Calculated properties

| crystal | space group | system | theory | remark | CBM effective mass [m0] |
|---|---|---|---|---|---|
| AgBiNCl | R3m | - | DFT-LDA | - | 0.35 |
| Ga2Al2PAs3 | P-4m2 | +1% biaxial strain in the (001) plane | DFT (PBEsol) | - | 0.12 |
| AsI3 | R-3 | at 4 GPa | DFT-LDA | - | 0.27 |
| Hf4S7Se | P3m1 | -2.25% biaxial strain in the (0001) plane | r²SCAN+rVV10 | - | 0.48 |
| Bi2FeAlO6 | R3 | - | DFT (PBEsol) | not the ground state; doubtful: two programs disagree under PBEsol | 5.31 |
| MgLa2TiO6 | P21/c | +0.8% uniaxial strain along [100] | DFT (PBEsol) | - | 2.03 |
| SrCaSn2O6 | Imm2 | - | TASK | - | 0.38 |
| Rb2Sn2O3 | R-3m | - | DFT (PBE) | - | 0.33 |
| In3Al2GaSe4Te2 | - | sheet, +0.75% uniaxial strain along a shortest lattice vector | DFT (PBEsol) | - | 0.21 |
| vacancy-ordered double perovskite cesium hexachlorostannate | - | - | DFT (PBE) | - | 0.65 |
| K5NaTe3 | P-62m | - | DFT (PBEsol) | - | 0.24 |
| Cu2ScAlO4 | P-3m1 | - | DFT (PBE) | - | 0.59 |